Calculations on cesium rubidium gallium fluoride (Cs2RbGaF6) (Fm-3m, #225) with r2SCAN meta-GGA yield a Ga 4p electron count per atom (filled states) of 0.6, a centroid of the occupied Ga 4p PDOS (E_VBM = 0) of -2.35 eV, a F 2p electron count per atom (filled states) of 5.7 and a centroid of the occupied F 2p PDOS (E_VBM = 0) of -0.82 eV.

With r2SCAN meta-GGA, we obtain for TiVCAs (P6_3mc, #186) a reflectance at 450 nm of 43 %, a reflectance at 550 nm of 49 %, a reflectance at 633 nm of 55 % and a reflectance at 650 nm of 55 %.

Calculations on intermetallic Mg3HfFe8 (R3m, #160) with r2SCAN meta-GGA yield a DOS at E_F with SOC of 0.77 per eV per atom and a cohesive energy including spin-orbit coupling of 3.94 eV atom⁻¹.

Calculations on alpha-Bi2O2(SeO3) (Aem2, #39) with r²SCAN+rVV10 yield a Bi 6s electron count per atom (filled states) of 1.8, a centroid of the occupied Bi 6s PDOS (E_VBM = 0) of -7.87 eV, a Bi 6p electron count per atom (filled states) of 1.3, a centroid of the occupied Bi 6p PDOS (E_VBM = 0) of -3.51 eV, a Se 4p electron count per atom (filled states) of 2.1 and a centroid of the occupied Se 4p PDOS (E_VBM = 0) of -4.92 eV.

With r2SCAN meta-GGA, we obtain for barium silver scandium sulfide (BaAgScS3) (Pnma, #62) an E_above_hull of 22 meV/atom, an E_coh of 4.75 eV atom⁻¹ and a density of 4.61 g cm⁻³.

With HSE06 hybrid DFT, we obtain for Sm(OH)2F (P2_1/m, #11) (remark: 4f levels left out) a calculated smallest direct band-gap energy E_g,dir of 6.37 eV.

Calculations on MgAuF6 (R-3) with r2SCAN meta-GGA yield a magnetisation μ_0M of 0.11 T.

Calculations on Sc4Co2Pt (R-3m) with r2SCAN meta-GGA yield an average atomic basin volume of scandium from Bader analysis of 12.1 Å^3, an average atomic basin volume of cobalt from Bader analysis of 25.2 Å^3 and an average atomic basin volume of platinum from Bader analysis of 26.0 Å^3.